Simulation summary

crystal; symmetry; system; theory; calculated largest energy gap near the Fermi level [eV]; calculated energy gap between occupied and unoccupied states [eV]; net spin magnetic moment per cell [μB]; largest local spin magnetic moment μ_spin [μB]
NaC₄N₃; P1̄, No. 2; B(C) defect (site 2 of 4), x_B = 6.25%; DD-r²SCANH; 3.633; 3.409; 1; 0.434